First-principles data

r²SCAN+rVV10 with HSE06 band edges gives a PtSn$_{2}$(111)/CdO(100) Schottky contact (remark: this method failed a lab check: a barrier's change between two metals on one substrate) an n-SBH of -0.945 eV and a p-SBH of 1.82 eV.
r²SCAN+rVV10 gives RbCl(100) covered by Fe$_{3}$Al$_{2}$Si$_{4}$(010) a shortest interatomic distance across the interface of 2.36 Å and a dipole potential step across the interface of 2.11 eV.
r²SCAN with HSE06 band edges gives a film of Ru$_{3}$Lu on a-HfO$_{2}$ (remark: a learned potential made the glass; doubtful) a p-SBH of 4.06 eV.
r²SCAN+rVV10 predicts that Fm-3m Cs2PtCl6(110) on F-43m GaAs(110) has a work of interfacial separation of 0.221 J/m^2, a shortest interatomic distance across the interface of 2.47 Å and a dipole potential step across the interface of 0.716 eV.